Relaxed structures from a DFT study of one Cd atom on free-standing monolayer 1H-WS2 with a vacancy of one W and three of its S neighbours (cut from the upper face)

They can include metastable forms and reference structures, such as a clean host or a free molecule. Learned potentials proposed many of the starting structures, and made any amorphous part.

A slab (CdS51W26), relaxed in r2SCAN+rVV10:
78
Lattice="14.2655 8.2362 0 -14.2655 8.2362 0 0 0 17" pbc="T T F"
S 11.102 10.061 5.832
S -4.768 4.561 5.943
S -1.601 4.6 5.851
S 1.63 4.58 5.879
S 4.762 4.57 5.926
S -9.541 7.301 5.928
S -6.349 7.305 5.946
S -3.18 7.319 5.927
S 0.007 7.327 5.915
S 3.184 7.332 5.93
S 6.335 7.328 5.927
S 9.479 7.32 5.851
S -11.095 10.011 5.892
S -4.76 10.046 5.93
S -7.927 10.057 5.928
S -1.578 10.061 5.926
S 1.591 10.07 5.928
S 4.763 10.079 5.947
S 7.93 10.082 5.943
S -6.344 12.799 5.915
S -3.154 12.768 5.879
S 0.046 12.836 5.892
S 3.171 12.845 5.928
S 6.327 12.818 5.968
S 0.071 1.587 6.281
S -1.34 15.615 6.281
W -1.561 2.774 7.332
W 11.081 8.198 7.332
W 1.619 2.793 7.416
W -1.611 13.671 7.416
W -6.34 5.482 7.519
W -3.163 5.482 7.483
W 0.008 5.468 7.45
W 3.178 5.498 7.49
W 6.345 5.492 7.483
W -11.099 8.238 7.483
W -7.939 8.231 7.495
W -4.759 8.225 7.503
W -1.585 8.228 7.482
W 1.591 8.235 7.488
W 4.761 8.242 7.503
W 7.935 8.231 7.483
W -9.518 10.973 7.483
W -6.338 10.974 7.488
W -3.175 10.968 7.49
W 0.002 10.989 7.483
W 3.166 10.992 7.495
W 6.346 10.983 7.519
W 9.558 10.952 7.48
W -4.733 13.728 7.45
W 1.579 13.726 7.483
W 4.723 13.744 7.518
S 1.214 15.769 8.487
S 3.09 1.829 9.036
S -1.549 4.505 8.994
S 1.563 4.559 9.03
S 4.762 4.568 9.048
S 0.001 7.292 9.03
S 9.587 7.322 8.994
S 11.305 9.944 8.967
S -7.934 10.071 9.049
S -1.577 10.061 9.047
S 1.575 10.069 9.049
S -6.316 12.823 9.03
S -3.169 12.836 9.03
S -0.041 12.879 9.036
S -4.723 4.541 9.055
S -6.35 7.32 9.071
S -3.16 7.303 9.055
S 3.171 7.321 9.06
S 6.359 7.318 9.055
S -9.574 7.366 9.07
S -4.756 10.063 9.06
S 4.75 10.073 9.071
S 7.97 10.053 9.055
S 3.098 12.842 9.07
S 6.327 12.817 9.081
Cd 2.032 15.296 11.167

A slab (CdS51W26), relaxed in r2SCAN+rVV10:
78
Lattice="14.2655 8.2362 0 -14.2655 8.2362 0 0 0 17" pbc="T T F"
Cd -13.202 7.629 6.783
S -3.205 1.85 6.937
S -1.613 4.601 6.982
S 1.634 4.612 6.999
S 0.003 7.341 7.048
S 9.475 7.332 6.984
S -11.084 10.007 7.023
S -3.175 12.752 7.002
S 0.055 12.831 7.023
S 0.061 1.76 7.141
S -7.933 4.579 7.102
S -4.772 4.573 7.077
S 4.758 4.572 7.063
S -9.523 7.299 7.071
S -6.346 7.309 7.088
S -3.182 7.323 7.069
S 3.182 7.339 7.073
S 6.332 7.33 7.07
S -4.765 10.047 7.073
S -7.929 10.059 7.067
S -1.581 10.066 7.064
S 1.589 10.074 7.067
S 4.761 10.078 7.089
S 7.918 10.081 7.078
S -6.355 12.8 7.051
S 3.18 12.835 7.072
S -1.483 15.545 7.173
W -1.581 2.744 8.45
W 1.587 2.794 8.499
W 11.095 8.236 8.454
W -1.622 13.694 8.507
W -4.722 2.726 8.609
W 4.738 2.737 8.616
W -3.161 5.48 8.617
W 0.004 5.475 8.572
W 3.171 5.498 8.624
W 6.34 5.493 8.623
W -11.11 8.222 8.623
W -7.939 8.234 8.637
W -4.759 8.228 8.646
W -1.587 8.234 8.622
W 1.585 8.242 8.627
W 4.759 8.243 8.647
W 7.938 8.232 8.619
W -6.346 10.977 8.628
W -3.177 10.976 8.626
W -0.002 11 8.616
W 3.164 10.994 8.637
W -4.739 13.731 8.576
W 1.584 13.749 8.621
W -9.534 5.505 8.651
W -6.339 5.485 8.656
W 6.345 10.983 8.657
S -12.948 7.481 9.912
S -2.986 1.727 10.085
S -1.539 4.482 10.11
S 1.545 4.54 10.142
S 9.611 7.329 10.114
S -3.161 12.86 10.147
S 3.053 1.84 10.152
S -4.723 4.544 10.193
S -7.935 4.581 10.217
S 4.751 4.565 10.184
S 7.948 4.593 10.166
S -6.349 7.322 10.213
S -3.157 7.301 10.194
S -0.004 7.291 10.165
S 3.163 7.319 10.199
S 6.362 7.319 10.195
S -9.561 7.356 10.203
S -7.949 10.074 10.191
S -4.758 10.072 10.2
S -1.579 10.073 10.184
S 1.566 10.081 10.19
S 4.749 10.074 10.213
S 7.968 10.055 10.193
S 3.111 12.84 10.202
S -0.063 12.904 10.157

A slab (CdS51W26), relaxed in r2SCAN+rVV10:
78
Lattice="14.2655 8.2362 0 -14.2655 8.2362 0 0 0 17" pbc="T T F"
Cd -2.498 14.972 5.795
S -1.603 4.598 7.981
S 1.627 4.577 8.008
S 0.007 7.328 8.044
S 9.489 7.322 7.969
S -11.096 10.009 8.026
S 11.101 10.052 7.969
S -6.349 12.797 8.03
S -3.151 12.769 7.997
S 0.039 12.842 8.028
S -7.942 4.584 8.095
S -4.767 4.56 8.071
S 4.759 4.57 8.052
S -9.545 7.309 8.067
S -6.347 7.303 8.072
S -3.179 7.319 8.055
S 3.181 7.333 8.056
S 6.337 7.332 8.052
S -4.756 10.046 8.056
S -7.928 10.055 8.055
S -1.576 10.061 8.054
S 1.589 10.072 8.058
S 4.764 10.08 8.072
S 7.931 10.086 8.068
S 3.162 12.845 8.066
S -1.404 15.593 8.277
S 0.059 1.581 8.417
W -1.562 2.773 9.466
W 1.617 2.792 9.547
W 11.082 8.187 9.47
W -1.625 13.689 9.539
W -6.339 5.482 9.645
W -3.163 5.482 9.612
W 0.007 5.469 9.578
W 3.176 5.5 9.616
W 6.347 5.493 9.603
W -11.103 8.249 9.632
W -7.932 8.23 9.623
W -4.758 8.226 9.629
W -1.585 8.23 9.611
W 1.59 8.238 9.616
W 4.761 8.243 9.627
W 7.94 8.236 9.608
W -9.519 10.974 9.611
W -6.337 10.975 9.611
W -3.171 10.971 9.617
W -0.001 10.993 9.612
W 3.169 10.99 9.624
W 6.346 10.983 9.644
W 9.556 10.952 9.609
W -4.738 13.727 9.563
W 1.57 13.727 9.629
W 4.72 13.746 9.645
S 1.146 15.803 10.479
S -1.55 4.508 11.124
S 7.949 4.588 11.15
S 9.586 7.312 11.121
S 11.303 9.941 11.098
S 3.09 1.843 11.174
S -4.724 4.541 11.184
S 1.562 4.562 11.158
S 4.764 4.572 11.172
S -6.345 7.319 11.2
S -3.16 7.305 11.183
S 0.001 7.294 11.158
S 3.172 7.322 11.186
S 6.363 7.32 11.176
S -9.562 7.367 11.198
S -7.931 10.073 11.175
S -4.753 10.067 11.184
S -1.578 10.064 11.177
S 1.574 10.072 11.178
S 4.753 10.07 11.198
S 7.969 10.053 11.183
S -3.174 12.846 11.152
S 3.101 12.832 11.198
S 6.326 12.818 11.205
S -0.061 12.887 11.167

A slab (CdS51W26), relaxed in r2SCAN+rVV10:
78
Lattice="14.2655 8.2362 0 -14.2655 8.2362 0 0 0 17" pbc="T T F"
Cd 13.18 8.839 5.783
S -3.166 1.827 7.988
S -1.61 4.59 8.001
S 1.617 4.582 8.017
S 9.486 7.335 8.001
S -11.106 10.012 8.042
S -3.16 12.781 8.017
S 0.042 12.848 8.042
S -7.95 4.59 8.107
S -4.776 4.567 8.085
S 4.753 4.573 8.064
S 7.917 4.572 8.053
S -9.551 7.315 8.081
S -6.354 7.31 8.083
S -3.186 7.323 8.064
S -0.001 7.33 8.053
S 3.175 7.337 8.064
S 6.331 7.334 8.064
S -7.934 10.062 8.067
S -4.766 10.054 8.065
S -1.584 10.069 8.064
S 1.584 10.076 8.067
S 4.757 10.084 8.082
S 7.922 10.089 8.085
S 3.155 12.851 8.081
S 0.049 1.58 8.454
S -1.344 15.64 8.456
W -1.583 2.775 9.504
W 11.07 8.22 9.505
W -4.723 2.727 9.629
W 4.74 2.742 9.623
W 1.611 2.802 9.563
W -3.171 5.489 9.625
W 0 5.472 9.59
W 3.168 5.504 9.625
W 6.338 5.498 9.618
W 9.527 5.499 9.59
W -7.938 8.237 9.635
W -4.764 8.233 9.638
W -1.592 8.235 9.619
W 1.583 8.241 9.624
W 4.754 8.246 9.638
W 7.926 8.237 9.625
W -6.345 10.981 9.624
W -3.182 10.977 9.626
W -0.005 10.997 9.623
W 3.163 10.992 9.635
W -1.621 13.675 9.563
W -9.552 5.515 9.658
W -6.347 5.49 9.657
W -11.103 8.251 9.652
W 6.337 10.988 9.657
W 1.568 13.726 9.652
S -13.097 7.562 10.535
S -2.995 1.729 11.134
S -1.558 4.523 11.145
S 9.569 7.324 11.145
S 3.084 1.85 11.189
S -7.947 4.588 11.217
S -4.736 4.554 11.198
S 1.556 4.57 11.171
S 4.754 4.576 11.183
S 7.94 4.592 11.166
S -6.351 7.327 11.21
S -3.167 7.313 11.192
S -0.007 7.3 11.166
S 3.163 7.325 11.195
S 6.348 7.322 11.192
S -9.561 7.372 11.215
S -7.938 10.078 11.188
S -4.763 10.07 11.195
S -1.586 10.067 11.184
S 1.568 10.072 11.188
S 4.745 10.073 11.21
S 7.954 10.06 11.198
S -3.18 12.839 11.171
S 3.101 12.83 11.215
S -0.06 12.876 11.189

A slab (CdS51W26), relaxed in r2SCAN+rVV10:
78
Lattice="14.2655 8.2362 0 -14.2655 8.2362 0 0 0 17" pbc="T T F"
S -3.161 1.832 6.908
S -1.586 4.532 6.927
S 1.603 4.561 6.931
S 4.737 4.561 6.948
S 7.914 4.568 6.936
S 6.33 7.321 6.939
S 9.506 7.327 6.888
S -7.943 10.067 6.949
S 7.921 10.074 6.944
S -3.164 12.788 6.917
S -7.934 4.585 6.973
S -4.755 4.579 6.954
S -9.548 7.293 6.956
S -6.342 7.318 6.955
S -3.164 7.315 6.954
S -0.003 7.319 6.95
S 3.162 7.322 6.952
S -11.126 9.964 6.96
S -4.753 10.062 6.954
S -1.576 10.087 6.955
S 1.569 10.087 6.955
S 4.75 10.077 6.95
S 0.078 12.91 6.961
S 3.172 12.868 6.96
S -1.431 15.567 7.057
S 0.077 1.573 7.213
W 11.081 8.23 8.433
W -1.649 13.761 8.436
W -4.749 2.742 8.5
W -1.563 2.711 8.466
W 4.728 2.739 8.513
W 1.55 2.769 8.458
W -9.522 5.501 8.542
W -6.335 5.492 8.522
W -3.154 5.475 8.514
W -0.003 5.464 8.5
W 3.163 5.487 8.52
W 6.33 5.488 8.5
W 9.518 5.504 8.48
W -7.934 8.234 8.511
W -4.751 8.233 8.517
W -1.584 8.244 8.513
W 1.58 8.243 8.512
W 4.751 8.238 8.51
W 7.932 8.228 8.494
W -6.345 10.98 8.508
W -3.168 10.99 8.52
W -0.009 11.023 8.516
W 3.164 10.996 8.51
W 6.34 10.979 8.518
W -11.065 8.192 8.567
W 1.654 13.749 8.579
Cd 13.5 8.332 9.803
S 9.556 7.32 10.041
S -12.758 7.387 9.971
S 3.077 1.835 10.069
S -1.551 4.507 10.062
S 1.548 4.55 10.07
S -7.917 4.57 10.089
S -4.741 4.565 10.075
S 4.751 4.569 10.075
S 7.931 4.587 10.053
S -9.501 7.347 10.111
S -6.339 7.326 10.079
S -3.159 7.311 10.076
S -0.004 7.306 10.064
S 3.164 7.323 10.076
S 6.348 7.318 10.063
S 11.128 10.032 10.054
S -7.943 10.075 10.067
S -4.758 10.072 10.076
S -1.579 10.083 10.08
S 1.565 10.086 10.069
S 4.749 10.065 10.074
S 7.937 10.054 10.066
S 3.157 12.795 10.112
S -3.177 12.867 10.057
S -0.063 12.924 10.053

A slab (CdS51W26), relaxed in r2SCAN+rVV10:
78
Lattice="14.2655 8.2362 0 -14.2655 8.2362 0 0 0 17" pbc="T T F"
S -3.156 1.834 6.871
S 3.154 1.834 6.872
S -1.616 4.668 6.875
S 1.614 4.668 6.875
S -9.461 7.313 6.907
S 9.458 7.313 6.908
S -3.169 12.791 6.927
S -0.001 12.784 6.925
S 3.167 12.791 6.927
S -1.564 15.552 6.88
S 1.562 15.553 6.88
S -7.907 4.568 6.991
S -4.761 4.575 6.988
S 4.759 4.575 6.988
S 7.905 4.568 6.991
S -6.34 7.327 7.005
S 6.338 7.327 7.005
S -3.192 7.357 6.992
S -0.001 7.382 6.966
S 3.19 7.357 6.992
S -7.945 10.077 6.991
S -4.774 10.074 7.006
S -1.593 10.081 6.987
S 1.591 10.081 6.987
S 4.772 10.074 7.006
S 7.943 10.077 6.991
S -0.001 1.645 7.206
W -11.125 8.161 8.332
W 11.123 8.161 8.332
W -1.539 2.863 8.356
W 1.536 2.864 8.356
W -1.591 13.739 8.434
W 1.588 13.74 8.434
W -4.696 2.724 8.517
W 4.694 2.724 8.517
W -3.165 5.507 8.535
W -0.001 5.51 8.48
W 3.163 5.507 8.535
W -7.953 8.24 8.547
W 7.951 8.24 8.547
W -1.595 8.258 8.548
W 1.593 8.258 8.548
W -0.001 10.995 8.539
W -4.735 13.736 8.51
W 4.733 13.736 8.51
W -6.336 5.492 8.561
W 6.333 5.492 8.561
W -4.768 8.25 8.573
W 4.766 8.25 8.573
W -6.363 10.985 8.564
W -3.176 11.006 8.551
W 3.174 11.006 8.551
W 6.36 10.985 8.564
Cd -0.003 15.993 9.437
S -2.914 1.713 9.966
S 2.912 1.713 9.966
S -1.539 4.55 10.049
S 1.537 4.551 10.049
S -9.633 7.334 10.038
S 9.631 7.334 10.038
S -4.72 4.545 10.099
S 4.718 4.545 10.099
S -7.946 4.596 10.106
S 7.944 4.596 10.106
S -6.369 7.327 10.124
S -3.169 7.323 10.118
S -0.001 7.316 10.084
S 3.167 7.323 10.118
S 6.367 7.327 10.124
S -7.993 10.068 10.108
S -4.763 10.092 10.128
S -1.587 10.092 10.112
S 1.584 10.092 10.112
S 4.761 10.092 10.129
S 7.991 10.068 10.108
S -3.128 12.89 10.073
S -0.001 12.901 10.051
S 3.125 12.89 10.073
